Relaxed structures from a DFT study of S on N's site at the perfect basal screw dislocation in AlN (P63mc)

They can include metastable forms and reference structures, such as a clean host or a free molecule. Learned potentials proposed many of the starting structures, and made any amorphous part.

The defect in the dipole's cell (Al288N287S, charge -1), relaxed in r2SCAN:
576
Lattice="16.2484 -14.9327 1.5532 16.1962 14.9327 -1.5536 0 0 12.4276" pbc="T T T"
N 22.712 7.183 -0.616
Al 10.13 7.751 -0.62
Al 22.715 5.285 -0.508
Al 11.95 10.204 -0.478
Al 11.941 5.272 -0.389
N 11.926 7.168 -0.449
N 17.317 7.181 -0.353
Al 15.525 7.765 -0.36
Al 20.923 7.776 -0.447
N 15.527 9.659 -0.373
N 20.929 9.674 -0.44
Al 17.319 10.258 -0.357
N 15.531 4.681 -0.272
N 20.909 4.709 -0.332
Al 17.319 5.285 -0.273
N 17.317 12.153 -0.295
Al 15.522 12.743 -0.286
N 11.925 2.181 -0.156
Al 20.844 2.806 -0.173
N 17.31 2.195 -0.091
Al 15.524 2.785 -0.116
N 15.56 -0.299 0.132
Al 17.348 0.296 0.113
N 20.944 -0.313 0.199
Al 11.958 0.279 0.168
S 25.303 2.149 0.214
N 3.777 2.197 0.173
Al 29.076 2.817 0.156
N 17.359 -2.783 0.295
Al 15.564 -2.197 0.273
Al 22.725 0.312 0.271
N 11.964 -2.804 0.365
Al 20.956 -2.203 0.383
N 10.199 -0.318 0.36
Al 10.177 -2.205 0.516
Al 7.443 2.776 0.507
N 10.164 -5.274 0.645
Al 22.757 -4.695 0.607
N 22.744 -2.803 0.572
N 7.442 4.672 0.569
Al 25.468 5.213 0.655
N 26.383 -5.281 0.889
N 26.475 -0.509 0.931
Al 9.225 5.26 0.942
N 9.216 7.159 0.92
Al 23.646 7.756 0.91
Al 6.532 -4.672 0.957
N 6.518 -2.772 0.974
Al 26.424 -2.33 0.957
N 23.612 4.726 1.07
N 20.007 7.196 1.121
Al 12.836 7.75 1.116
N 12.841 9.634 1.093
Al 20.017 10.26 1.126
N 28.216 -2.859 1.156
Al 4.727 -2.2 1.177
N 9.177 2.177 1.236
N 12.845 4.678 1.193
Al 20.001 5.301 1.216
N 14.63 7.167 1.195
Al 18.216 7.776 1.191
N 18.22 9.671 1.189
Al 14.626 10.249 1.18
Al 6.481 0.314 1.304
Al 28.132 0.328 1.342
Al 23.385 2.879 1.267
N 18.212 4.695 1.289
Al 14.636 5.273 1.265
N 14.626 12.143 1.252
Al 18.219 12.742 1.266
N 4.718 -0.303 1.368
N 31.773 -0.293 1.408
Al 1.112 0.303 1.446
N 19.975 2.2 1.437
Al 12.837 2.783 1.383
Al 18.2 2.796 1.445
N 14.624 2.189 1.455
N 14.673 -12.729 1.638
Al 18.245 -12.136 1.685
N 12.874 -0.311 1.737
N 18.254 -0.296 1.692
Al 14.653 0.287 1.667
Al 20.044 0.305 1.711
N 28.244 2.229 1.698
N 18.265 -10.237 1.83
Al 14.681 -9.644 1.84
N 14.664 -2.79 1.841
Al 18.261 -2.193 1.841
Al 4.685 2.798 1.767
N 12.901 -10.222 1.891
Al 20.054 -9.646 1.918
N 14.673 -7.747 1.911
Al 18.263 -7.162 1.925
N 18.266 -5.267 1.92
Al 14.664 -4.686 1.919
N 20.052 -2.784 1.939
Al 12.867 -2.21 1.892
N 23.718 -0.301 1.917
Al 9.222 0.261 1.905
N 6.439 2.168 1.929
N 20.056 -7.753 2.008
Al 12.869 -7.172 1.996
N 12.874 -5.277 2.007
Al 20.06 -4.68 1.99
N 9.236 -2.79 2.114
Al 23.684 -2.189 2.129
N 26.429 4.644 2.114
Al 6.508 5.258 2.111
N 9.235 -7.794 2.187
Al 23.669 -7.185 2.22
N 23.674 -5.287 2.183
Al 9.25 -4.696 2.218
Al 26.407 2.637 2.275
Al 25.467 -4.702 2.437
Al 25.59 0.24 2.448
N 7.454 -5.268 2.48
N 25.462 -2.811 2.492
Al 7.454 -2.201 2.516
N 10.157 4.67 2.544
N 22.696 7.225 2.487
Al 10.132 7.748 2.49
Al 22.673 5.353 2.626
Al 11.928 10.239 2.627
N 3.814 -2.778 2.728
Al 29.077 -2.197 2.736
N 7.5 -0.302 2.715
Al 11.942 5.27 2.719
N 11.926 7.163 2.66
Al 15.526 7.767 2.747
Al 20.912 7.793 2.658
N 15.528 9.661 2.734
N 20.921 9.685 2.666
Al 17.32 10.258 2.75
Al 10.153 2.785 2.776
N 15.532 4.683 2.837
N 20.888 4.713 2.77
Al 17.322 5.286 2.837
N 17.319 7.182 2.755
N 17.319 12.152 2.811
Al 15.524 12.742 2.819
N 29.071 -0.305 2.877
N 11.927 2.179 2.95
N 22.63 2.207 2.887
N 2.023 -0.294 2.972
Al 3.806 0.304 2.969
Al 30.852 0.298 2.975
N 17.31 2.197 3.022
Al 15.524 2.786 2.993
Al 20.862 2.815 2.962
N 17.348 -12.733 3.213
Al 15.555 -12.139 3.221
N 15.561 -0.299 3.238
Al 17.347 0.298 3.219
N 20.972 -0.287 3.309
Al 11.958 0.276 3.274
N 3.779 2.195 3.278
Al 29.095 2.817 3.272
N 15.575 -10.239 3.381
Al 17.363 -9.647 3.391
N 17.358 -2.781 3.401
Al 15.563 -2.197 3.378
Al 22.771 0.334 3.383
N 20.961 -10.237 3.469
Al 11.973 -9.672 3.49
N 11.966 -7.76 3.55
N 17.365 -7.751 3.47
Al 15.57 -7.161 3.466
N 15.571 -5.266 3.472
Al 17.363 -4.677 3.465
N 11.961 -2.811 3.471
Al 20.97 -2.184 3.487
N 10.199 -0.321 3.466
Al 20.966 -7.169 3.578
N 20.971 -5.271 3.558
Al 11.954 -4.71 3.568
Al 10.176 -2.21 3.621
Al 7.444 2.774 3.613
N 22.756 -7.777 3.748
N 10.162 -5.304 3.749
Al 22.764 -4.674 3.711
N 22.758 -2.774 3.679
N 7.442 4.67 3.675
Al 10.145 -7.234 3.75
N 25.295 2.908 3.769
Al 25.408 5.007 3.764
N 26.384 -5.292 4.003
Al 9.225 5.258 4.048
N 9.213 7.156 4.027
Al 23.654 7.727 4.028
Al 6.535 -4.691 4.064
N 6.52 -2.783 4.079
Al 26.382 -2.185 4.094
N 26.383 -0.309 4.212
N 23.502 4.825 4.193
N 20.011 7.199 4.233
Al 12.834 7.76 4.217
N 12.836 9.65 4.189
Al 20.015 10.264 4.235
N 28.171 -2.803 4.261
Al 4.73 -2.205 4.282
N 9.178 2.175 4.341
Al 23.569 2.934 4.335
N 12.847 4.676 4.3
Al 20.009 5.305 4.334
N 14.627 7.171 4.301
Al 18.218 7.776 4.301
N 18.22 9.671 4.297
Al 14.626 10.252 4.284
Al 6.482 0.312 4.41
Al 28.134 0.318 4.432
N 18.218 4.699 4.401
Al 14.635 5.275 4.372
N 14.625 12.146 4.355
Al 18.221 12.743 4.372
N 4.72 -0.306 4.474
N 31.776 -0.296 4.508
Al 1.115 0.302 4.548
Al 12.838 2.781 4.49
N 14.624 2.188 4.563
N 19.985 2.21 4.551
Al 18.206 2.8 4.555
N 14.676 -12.736 4.77
Al 18.247 -12.137 4.789
N 12.874 -0.314 4.842
N 18.257 -0.292 4.796
Al 14.653 0.287 4.773
Al 20.046 0.314 4.814
N 28.124 2.227 4.807
N 18.267 -10.237 4.935
N 14.665 -2.788 4.947
Al 18.263 -2.19 4.944
Al 4.687 2.798 4.872
N 12.896 -10.224 5.035
Al 14.677 -9.64 4.952
Al 20.055 -9.645 5.022
N 14.675 -7.745 5.018
Al 18.264 -7.16 5.031
N 18.267 -5.265 5.025
Al 14.664 -4.684 5.024
N 20.055 -2.78 5.038
Al 12.867 -2.213 4.996
Al 9.222 0.259 5.011
N 6.44 2.166 5.035
N 20.057 -7.752 5.113
Al 12.872 -7.166 5.089
N 12.876 -5.272 5.109
Al 20.062 -4.677 5.093
N 23.701 -0.269 5.07
N 9.237 -2.795 5.217
Al 23.677 -2.171 5.246
Al 26.378 2.944 5.191
Al 6.509 5.258 5.216
N 9.226 -7.832 5.302
Al 23.67 -7.181 5.324
N 23.675 -5.282 5.286
Al 9.247 -4.707 5.316
N 26.429 4.817 5.378
Al 25.467 -4.687 5.533
N 7.452 -5.277 5.594
N 25.45 -2.794 5.601
Al 7.455 -2.204 5.618
N 10.158 4.669 5.65
N 22.699 7.231 5.636
Al 10.132 7.75 5.591
Al 11.931 10.241 5.731
N 3.815 -2.776 5.836
Al 29.079 -2.185 5.836
N 7.502 -0.304 5.82
Al 25.444 0.312 5.755
Al 11.942 5.272 5.823
Al 22.678 5.344 5.756
N 11.927 7.166 5.763
Al 20.913 7.794 5.773
N 15.529 9.661 5.838
N 20.921 9.687 5.775
Al 10.153 2.783 5.882
N 15.533 4.684 5.943
N 20.895 4.724 5.904
Al 17.323 5.286 5.946
N 17.319 7.183 5.863
Al 15.526 7.768 5.854
Al 17.321 10.258 5.857
N 17.321 12.153 5.917
Al 15.527 12.742 5.924
N 29.09 -0.289 5.969
N 22.645 2.215 5.968
N 2.025 -0.293 6.077
Al 3.808 0.304 6.074
Al 30.869 0.3 6.074
N 11.926 2.178 6.056
N 17.314 2.198 6.129
Al 15.526 2.786 6.1
Al 20.891 2.826 6.07
N 17.357 -12.734 6.32
Al 15.573 -12.133 6.328
N 15.562 -0.298 6.343
Al 17.348 0.299 6.325
N 20.943 -0.295 6.418
Al 11.958 0.275 6.379
N 3.783 2.195 6.385
Al 29.087 2.814 6.357
N 15.584 -10.235 6.487
Al 17.369 -9.644 6.497
N 17.359 -2.781 6.504
Al 15.564 -2.196 6.483
Al 22.707 0.346 6.492
N 20.962 -10.237 6.575
Al 11.991 -9.602 6.621
N 17.365 -7.748 6.576
Al 15.569 -7.158 6.572
N 15.571 -5.264 6.578
Al 17.363 -4.676 6.569
N 11.964 -2.809 6.578
Al 20.959 -2.192 6.594
N 10.2 -0.322 6.571
N 25.397 2.191 6.618
N 11.98 -7.717 6.658
Al 20.965 -7.17 6.682
N 20.968 -5.272 6.663
Al 11.957 -4.708 6.672
Al 10.177 -2.21 6.723
Al 7.444 2.775 6.72
Al 10.146 -7.218 6.818
Al 22.761 -4.677 6.813
N 22.747 -2.778 6.782
N 7.442 4.671 6.781
N 22.755 -7.777 6.851
N 10.164 -5.291 6.853
Al 25.439 5.337 6.894
N 26.386 -5.288 7.101
N 9.215 7.156 7.131
Al 23.631 7.798 7.145
Al 6.532 -4.681 7.164
N 6.519 -2.776 7.184
Al 26.393 -2.197 7.181
Al 9.226 5.258 7.154
N 26.426 -0.317 7.289
N 23.656 4.716 7.272
N 20.007 7.199 7.345
Al 12.834 7.757 7.321
N 12.839 9.648 7.293
Al 20.017 10.262 7.344
N 28.182 -2.801 7.366
Al 4.729 -2.203 7.39
N 9.179 2.175 7.448
Al 23.684 2.806 7.383
N 12.845 4.676 7.405
Al 20.005 5.304 7.45
N 14.628 7.171 7.408
Al 18.216 7.777 7.41
N 18.221 9.672 7.405
Al 14.63 10.249 7.391
Al 6.483 0.312 7.516
Al 28.181 0.294 7.539
N 18.218 4.697 7.512
Al 14.634 5.275 7.478
N 14.635 12.143 7.462
Al 18.221 12.742 7.48
N 4.719 -0.304 7.582
N 31.782 -0.294 7.612
Al 12.836 2.781 7.595
Al 1.121 0.302 7.654
N 14.622 2.188 7.667
N 19.997 2.205 7.655
Al 18.215 2.797 7.662
N 14.671 -12.732 7.857
Al 18.254 -12.136 7.895
N 12.874 -0.31 7.949
N 18.249 -0.295 7.905
Al 14.653 0.288 7.879
Al 20.032 0.312 7.926
N 28.18 2.203 7.888
N 18.269 -10.237 8.042
Al 4.687 2.798 7.98
N 12.91 -10.227 8.133
Al 14.688 -9.639 8.059
Al 20.057 -9.646 8.128
N 14.674 -7.743 8.128
Al 18.263 -7.161 8.137
N 18.264 -5.267 8.131
Al 14.667 -4.679 8.131
N 14.666 -2.785 8.054
N 20.047 -2.787 8.143
Al 12.869 -2.208 8.101
Al 18.257 -2.193 8.051
Al 9.223 0.258 8.116
N 6.44 2.168 8.142
Al 26.41 2.829 8.071
N 20.056 -7.754 8.218
Al 12.875 -7.151 8.204
N 12.877 -5.262 8.223
Al 20.058 -4.683 8.198
N 23.712 -0.288 8.155
N 9.239 -2.784 8.323
Al 23.676 -2.189 8.341
Al 6.509 5.257 8.323
N 9.221 -7.71 8.433
Al 23.669 -7.188 8.427
N 23.674 -5.29 8.387
Al 9.251 -4.689 8.418
N 26.395 4.712 8.374
Al 25.465 -4.7 8.629
N 7.448 -5.237 8.708
N 25.453 -2.808 8.683
Al 7.454 -2.2 8.725
N 22.713 7.187 8.72
Al 10.132 7.747 8.697
Al 25.464 0.304 8.818
N 10.156 4.67 8.757
Al 22.723 5.283 8.829
Al 11.939 10.226 8.841
N 3.816 -2.777 8.945
Al 29.091 -2.199 8.947
N 7.501 -0.301 8.928
Al 11.941 5.27 8.929
N 11.927 7.164 8.868
Al 20.923 7.779 8.877
N 15.529 9.66 8.946
N 20.929 9.678 8.882
Al 10.152 2.784 8.99
N 15.53 4.683 9.049
N 20.925 4.709 8.998
N 17.317 7.182 8.97
Al 15.525 7.766 8.961
Al 17.321 10.258 8.965
N 17.322 12.152 9.025
Al 15.528 12.742 9.035
N 29.106 -0.304 9.08
N 22.682 2.187 9.074
Al 17.318 5.286 9.052
N 2.024 -0.293 9.185
Al 3.807 0.306 9.181
Al 30.882 0.296 9.184
N 11.926 2.18 9.163
N 17.306 2.195 9.228
Al 15.522 2.785 9.203
Al 20.919 2.806 9.168
N 17.358 -12.734 9.422
Al 15.576 -12.134 9.425
Al 17.344 0.297 9.433
Al 29.114 2.802 9.445
N 15.558 -0.299 9.452
N 20.945 -0.305 9.519
Al 11.959 0.277 9.487
N 3.781 2.197 9.491
N 25.445 2.176 9.533
N 15.587 -10.237 9.592
Al 17.371 -9.644 9.604
N 17.357 -2.782 9.613
Al 15.563 -2.195 9.592
Al 22.715 0.319 9.587
N 20.962 -10.236 9.682
Al 11.982 -9.63 9.704
N 17.366 -7.749 9.683
Al 15.571 -7.158 9.68
N 15.571 -5.264 9.686
Al 17.363 -4.678 9.678
N 11.967 -2.794 9.686
Al 20.953 -2.203 9.695
N 10.199 -0.317 9.68
N 11.962 -7.734 9.765
Al 20.962 -7.176 9.789
N 20.961 -5.281 9.768
Al 11.967 -4.685 9.782
Al 10.176 -2.204 9.832
Al 7.443 2.777 9.828
Al 10.163 -7.145 9.948
Al 22.754 -4.699 9.912
N 22.736 -2.806 9.869
N 7.442 4.674 9.889
N 22.755 -7.777 9.958
N 10.17 -5.252 9.967
Al 25.441 5.314 9.956
N 26.386 -5.289 10.205
N 9.215 7.16 10.239
Al 23.635 7.778 10.237
Al 6.528 -4.661 10.278
N 6.516 -2.764 10.296
Al 26.405 -2.257 10.253
N 26.44 -0.375 10.323
Al 9.226 5.26 10.262
N 23.669 4.698 10.37
N 20.01 7.192 10.445
Al 12.836 7.747 10.428
N 12.844 9.632 10.399
Al 20.019 10.258 10.45
N 28.193 -2.819 10.474
Al 4.726 -2.197 10.499
Al 23.73 2.782 10.504
N 12.844 4.678 10.513
Al 20.011 5.298 10.541
N 14.629 7.166 10.515
Al 18.218 7.775 10.514
N 18.222 9.67 10.512
Al 14.629 10.249 10.498
Al 6.481 0.315 10.624
Al 28.187 0.273 10.649
N 9.177 2.178 10.557
N 18.219 4.696 10.612
Al 14.634 5.272 10.585
N 14.632 12.142 10.569
Al 18.22 12.742 10.589
N 4.716 -0.301 10.69
N 31.782 -0.295 10.725
N 19.973 2.194 10.734
Al 12.836 2.782 10.703
Al 1.119 0.302 10.764
N 14.622 2.189 10.774
Al 18.202 2.796 10.756
Al 26.501 2.873 10.936
N 14.688 -12.737 10.957
Al 18.25 -12.136 11.002
N 18.249 -0.299 11.011
Al 14.653 0.289 10.988
Al 20.036 0.302 11.031
N 28.21 2.182 10.968
N 18.269 -10.237 11.149
N 12.874 -0.307 11.059
Al 4.684 2.799 11.088
N 12.899 -10.235 11.221
Al 14.684 -9.642 11.16
Al 20.057 -9.647 11.237
N 14.671 -7.746 11.232
Al 18.263 -7.162 11.246
N 18.263 -5.267 11.239
Al 14.668 -4.681 11.24
N 14.665 -2.786 11.162
Al 12.87 -2.204 11.213
Al 18.259 -2.196 11.16
N 23.676 -0.351 11.241
Al 9.222 0.262 11.225
N 6.438 2.17 11.249
N 20.056 -7.755 11.327
Al 12.874 -7.156 11.309
N 12.876 -5.266 11.327
Al 20.059 -4.686 11.308
N 20.05 -2.791 11.253
N 9.235 -2.779 11.434
Al 23.637 -2.249 11.436
N 26.416 4.702 11.41
Al 6.508 5.258 11.433
N 9.234 -7.73 11.515
Al 23.667 -7.189 11.537
N 23.667 -5.29 11.497
Al 9.247 -4.68 11.535
Al 25.46 -4.711 11.734
N 7.448 -5.253 11.806
N 25.441 -2.813 11.774
Al 7.453 -2.192 11.836
Al 25.46 -0.07 11.858
N 10.156 4.672 11.865
N 7.5 -0.296 12.037
N 3.815 -2.779 12.052
Al 29.085 -2.194 12.066
Al 10.152 2.786 12.098
N 29.099 -0.298 12.199
N 22.57 2.172 12.188
N 2.022 -0.293 12.296
Al 3.804 0.307 12.291
Al 30.868 0.305 12.296
N 17.357 -12.733 12.531
Al 15.571 -12.135 12.539
N 15.583 -10.236 12.695
Al 17.368 -9.645 12.71
N 20.961 -10.236 12.791
Al 11.996 -9.622 12.808
N 17.365 -7.749 12.79
Al 15.569 -7.16 12.788
N 15.57 -5.266 12.793
Al 17.363 -4.678 12.786
N 11.965 -7.733 12.867
Al 20.962 -7.174 12.898
N 20.963 -5.278 12.879
Al 11.962 -4.699 12.891
N 22.755 -7.776 13.068
Al 10.158 -7.177 13.061
